Computed values

1. Co2Ni4Cu [R-3m, no. 166]: r2SCAN meta-GGA density 9.23 g/cm³, energy above competing phases 31 meV/atom, cohesive energy 4.55 eV/atom, states at Fermi level 0.91 per eV per atom
2. TlFeF6 [R-3, no. 148]: HSE06 with independent particles Abbe number on HSE06's bands 34.7, electronic permittivity by independent particles on HSE06's bands 2.35, absorption coefficient at 193 nm on HSE06's bands 31.45 per μm